| crystal | symmetry | method | remark | result |
|---|---|---|---|---|
| AuPd5Ba8 | No. 82 | r2SCAN meta-GGA | - | volume 34.2 A^3/atom |
| Ba2Rh3IrSn4 | P-4m2 | r2SCAN meta-GGA | - | perceptual lightness L* 78; colour parameter a* -4; b* coordinate in CIELAB colour space 8; C*ab 8 |
| PaAgNa2Se4 | No. 10 | r2SCAN+rVV10 | - | volume 24.4 A^3/atom |
| In7Ag5Sr | No. 44 | r2SCAN meta-GGA | - | width of the photon-energy range with hyperbolic dispersion 0.00 eV; mean ε2 over 800–2500 nm (interband only, no Drude term) 70 |
| ordered Sr0.5Ca0.5SnTe2 | No. 10 | r2SCAN+rVV10 | - | E_hull 61 meV atom⁻¹; cohesive energy of the solid 3.71 eV/atom; mass density 5.41 g/cc; heat of formation with spin-orbit effects included -1.060 eV/atom |
| Zn4Ag2Cu | No. 12 | r2SCAN meta-GGA | - | formation energy per atom 0.02 eV/atom |
| Na2TlCrF8 | Cmmm | r2SCAN+U | - | valence-band separation Ev1 − Ev2 within the VBM spin channel 0.00 eV |
| PdZnF4 | No. 15 | r2SCAN meta-GGA | - | me* 7.40 m₀ |
| Ni9TaAs2 | No. 123 | r2SCAN meta-GGA | metallic, and in good metals electrons carry most of the heat | B/G 2.61; longitudinal speed of sound 5.49 km/s; speed of sound (transverse waves) 2.76 km/s; mean sound velocity vm 3.10 km/s; Debye temperature 408 K; κ_min 1.2 W/(m·K) |
| K2CsBS3 | No. 59 | r2SCAN+rVV10 | - | me* 0.52 m₀ |
| In5La4Ge2 | No. 10 | r2SCAN meta-GGA | - | plasma frequency 2.88 eV; r.m.s. Fermi speed 4.12 ×10⁵ m/s; ρλ 26.5 ×10⁻¹⁶ Ω m²; lowest Drude plasma frequency 2.60 eV; ωp,max 3.15 eV; ρλ product along the best axis 23.0 ×10⁻¹⁶ Ω m² |
| HfCd | P4/nmm | r2SCAN meta-GGA | - | D(EF) 0.50 per eV per atom |